r2SCAN+D3(BJ)-ATM predicts that ZrSnSSe3 [P3m1] (at 1 GPa) has a volume of 25 Å³/atom.
PET-OMat-S+D3(BJ) (machine-learned potential) gives H2AlI5 [P1] a frequency of the lowest Γ-point optical mode (negative values denote imaginary frequencies) of 30.52 cm^-1.
SG4 gives AlB3N4 [P-4m2] a computed lowest direct bandgap of 3.250 eV.
PET-MAD-S 1.6+D3(BJ) (machine-learned potential) predicts that SrPdBr6 [R-3m] (remark: doubtful: it relaxed to a cell whose proportions differ from the given one's by over 8%) has a volume of 31 Å³/atom.
PBEsol gives InBiSe2 [R3m] (remark: without LO-TO splitting) a highest optical phonon frequency at Γ of 141 cm^-1.
PBEsol+SOC predicts that TiV2Cr [P4/mmm] has an average DOS within approximately ±0.2 eV of the Fermi level of 1.596 states/eV per atom.
MACE-MPA-0+D3(BJ) (machine-learned potential) gives CuNCO [Cmcm] a highest Γ-point phonon frequency of the simulation cell of 2136 cm^-1.
r²SCAN gives MgRh2B2 [I4/mmm] an enthalpy of formation of -0.5 eV per atom.